Task: estimate the PBEsol result for orthorhombic Ti₆Cu₄In₅Pb (space group No. 38) (remark: doubtful: the cell and its end members may not have kept one structure).
Answer: ΔH_mix relative to Ti₃Cu₂In₃ (P6̄2m) and Ti₃Cu₂Pb₃ (P6̄2m) -7.280 meV per atom

Q: What does r2SCAN give for a neutral rhodium monovacancy (V_Rh) in trigonal Li₂RhO₂F (space group No. 164) (54-atom supercell)?
A: The average outward displacement of the defect's nearest neighbors is 0.148 angstrom and the maximum atomic displacement in the host lattice is 0.169 angstrom.

Q: What does DD-RSH-CAM give for tetragonal YGe₂TaO₈ (space group No. 119)?
A: The computed width of the largest electronic gap close to EF is 6.541 eV and the computed electronic gap between occupied and empty levels is 6.541 eV.

Task: estimate the HSE06 result for a (112̄0)-oriented rhombohedral MgCo₄Ga₃ surface (space group No. 166) (8.1 Å thick).
Answer: computed energy band gap 0.0 eV

Task: estimate the N12 result for gallium substituting for boron (Ga_B) in primitive tetragonal YRh₄B₄ (1 out of 16).
Answer: average DOS within approximately ±0.4 eV of the Fermi level 0.414 states/eV per atom

Q: What does HSE06 give for a (100)-oriented tetragonal YNbSi surface (space group No. 139) (3.9 Å thick) (remark: doubtful: it includes the strain energy of another functional's geometry)?
A: The surface energy σ is 1.8 J/m2.

Task: estimate the r2SCAN result for SrAg4Zn (space group P3m1).
Answer: average DOS within approximately ±0.4 eV of the Fermi level 0.381 states/eV per atom

Task: estimate the r2SCAN result for a (100)-oriented tetragonal CdZn₂SSe₂ surface (space group No. 119) (10.0 Å thick).
Answer: IP 5.9 eV

Task: estimate the HSE06 result for a (010)-oriented monoclinic ZrTiNbN₃ surface (space group No. 15) (9.3 Å thick) (remark: doubtful: it includes the strain energy of another functional's geometry).
Answer: surface energy σ 2.5 J/m2

Task: estimate the PBEsol result for cerium substituting for tantalum (Ce_Ta) (site 1 of 2) in triclinic bismuth tantalate (space group No. 2) (1 out of 4).
Answer: energy of substitution 1.6 eV

Task: estimate the r2SCAN result for tetragonal BeFeSi (space group No. 107).
Answer: V/N 10 Å³/atom

Q: What does optB88-vdW give for magnesium substituting for calcium (Mg_Ca) in orthorhombic calcium titanium oxide (1 out of 8) (remark: doubtful: it includes the strain energy of another functional's geometry)?
A: The energy of substitution is 1.9 eV.

Task: estimate the PBEsol result for lead substituting for magnesium (Pb_Mg) in tetragonal MgPt₂ (space group No. 141) (1 out of 8).
Answer: average DOS within approximately ±0.4 eV of the Fermi level 0.444 states/eV per atom

Task: estimate the N12 result for neutral copper on the tin site (Cu_Sn) in orthorhombic PdCuSn₄ (space group No. 69) (24-atom supercell).
Answer: average DOS within approximately ±0.4 eV of the Fermi level 0.427 states/eV per atom

Task: estimate the r2SCAN result for KMnVF6 (space group P312).
Answer: V/N 16 Å³/atom

Q: What does HSE06 give for tetragonal TaNb₂Si₂ (space group No. 127)?
A: The average DOS within approximately ±0.2 eV of the Fermi level is 0.469 states/eV per atom.

Q: What does LDA give for a (110)-oriented cubic IrGe₂ surface (space group No. 225) (12.5 Å thick)?
A: The computed energy band gap is 0.0 eV.

Q: What does HISS give for Sc5Si3 (space group P63/mcm)?
A: The average DOS within approximately ±0.4 eV of the Fermi level is 0.420 states/eV per atom.

Task: estimate the r2SCAN result for neutral interstitial yttrium (Yᵢ) in tetragonal YNbSn (space group No. 129) (vs. pure elements, 24 atoms/cell).
Answer: defect formation energy 3.6 eV

Q: What does HSE03 give for La6In2GaGe (space group F222) (remark: doubtful: it includes the strain energy of another functional's geometry)?
A: The ΔH_mix relative to La₃InGa (Fmmm) and La₃InGe (Fmmm) is -4.29 meV per atom.

Task: estimate the r2SCAN result for the (010) surface of La2ZnPtO6 (space group P21/c) (11.4 Å film).
Answer: average distance from each atom to its closest neighbor 2.076 angstrom, extent of the slab's atomic coordinates along the surface normal 10.48 angstrom and minimum nearest-neighbour distance 1.947 angstrom

Q: What does optB86b-vdW give for MnBiS2 (space group C2/m)?
A: The net magnetic moment μ is 0.5 μB/atom.

Task: estimate the r2SCAN result for tetragonal Ta₇Mo (space group No. 139).
Answer: average DOS within approximately ±0.2 eV of the Fermi level 1.148 states/eV per atom

Q: What does rVV10 give for Al substituting for Pt (site 1 of 2) in TiPt4Se10 (space group P-3m1) (1 in 12)?
A: The average DOS within approximately ±0.4 eV of the Fermi level is 0.305 states/eV per atom.

Task: estimate the OFR2 result for sulfur substituting for nitrogen (S_N) (site 1 of 2) in monoclinic Y₅TiN₆ (space group No. 12) (1 out of 18).
Answer: average DOS within approximately ±0.4 eV of the Fermi level 0.211 states/eV per atom

Q: What does HSE03 give for rhombohedral KAlC₂O₆ (space group No. 148)?
A: The computed width of the largest electronic gap close to EF is 6.516 eV and the computed electronic gap between occupied and empty levels is 6.516 eV.

Task: estimate the PBEsol+DMFT result for orthorhombic La₄RuIr (space group No. 65).
Answer: largest lasting magnetic moment of any d shell in the paramagnetic regime 0.030 μ_B, max. instantaneous d moment 1.446 μ_B and QP mass enhancement 1.010

Q: What does r2SCAN+rVV10 give for selenium substituting for lead (Se_Pb) in α-lead(IV) oxide (space group No. 60) (1 out of 8)?
A: The energy of substitution is 1.9 eV.

Q: What does HISS give for the (10-10) surface of PtNi2Al3 (space group P-3m1) (7.2 Å film) (remark: doubtful: it includes the strain energy of another functional's geometry)?
A: The surface energy σ is 2.0 J/m2.

Task: estimate the r2SCAN result for InGaNb2O8 (space group P2) (remark: doubtful: two programs disagree under PBEsol).
Answer: mh* (harmonic average over directions) 2.509 m_0

Q: What does HSE06+D3(BJ) give for a neutral Se vacancy (site 3 of 4) in W3VS4Se4 (space group P3m1) (36-atom cell)?
A: The average DOS within approximately ±0.4 eV of the Fermi level is 0.046 states/eV per atom, the spin polarization near the Fermi level is 20.57 %, the net spin magnetic moment per cell is 3.038 μ_B and the maximum site-projected spin moment is 1.139 μ_B.

Q: What does LDA give for a (010)-oriented monoclinic Zr₂NiSi₂ surface (space group No. 12) (5.8 Å thick) (remark: doubtful: it includes the strain energy of another functional's geometry)?
A: The surface energy σ is 2.7 J/m2.